First-principles data

HSE06 gives a cadmium-on-gallium substitution (CdGa) in wurtzite GaN (charge 0, spin 1/2, about Cs symmetry, nucleus: N with 3 Ga at 1.90 to 1.92 Å and 1 Cd at 2.14 Å, 3.56 Å from the atom with the most spin, mean of 2 alike) an isotropic ¹⁴N hfcc of 1.71 MHz, a nitrogen-14 anisotropic hyperfine parameter (A∥ − a)/2 of 2.97 MHz, a quadrupolar coupling constant CQ for nitrogen-14 of -0.73 MHz, a quadrupole asymmetry parameter of 0.63, a ∫(ρ↑ − ρ↓) dV over the atom's Voronoi cell of 0.054 electrons and an integrated s spin density inside the atomic PAW sphere of 0.002 electrons. optB88-vdW on rev-vdW-DF2 geometries gives an ordered monolayer of the thiol C8H18S (R-SH → RS* + ½ H2, R = octyl) on bare (110) surface of RuAl (remark: not checked against measurements; r2SCAN+rVV10's magnetism here may be an artefact; a small difference, which magnifies errors) a reaction energy per additional molecule as coverage goes from 3.19 to 3.99 nm⁻² (negative if favourable) of -3.1 eV and a reaction energy per additional molecule as coverage goes from 3.99 to 5.32 nm⁻² (negative if favourable) of -2.2 eV. r²SCAN with a full core hole predicts that an O atom (neighbours Ga at 1.87 Å (which has 4 O), Zn at 1.97 Å (4 O), Zn at 2.00 Å (4 O), In at 2.20 Å (6 O)) in amorphous InGaZnO4 (cooled at 3 K/ps) (defect-free, quenched sample 7, 1 eV broadening, energy scale calibrated to ZnO's measured peak) (remark: such values missed their lab check; a learned potential made the glass) has an O K-edge onset energy (σ = 0.25 Mb) of 532.83 eV, an intensity-weighted mean energy of the O K-edge absorption (528–548 eV) of 538.58 eV, a location of the 1st of 3 maxima in the O K-edge absorption cross-section of 534.8 eV, an E_peak (O K-edge XAS, 2nd of 3 peaks) of 537.7 eV and an O K-edge XANES peak position (peak 3 of 3) of 545.4 eV. harmonic transition-state theory on RPBE//rev-vdW-DF2 predicts that the reaction Ru(PhEt)* → Ru(cyclo[C(CH2CH2)CHCHCHCHCH])* + H* on Ru(10-15) precovered with 13.3 O per nm² (1.35 nm² cell, PhEt: ethylbenzene) (remark: the layer rearranges into a higher form than its reference, and a lower one may exist; the surface itself rearranges; the search may have missed a lower arrangement of the layer) has a base-10 logarithm of the per-site reverse rate constant in s⁻¹ at 300 °C and unit coverages of 1.7.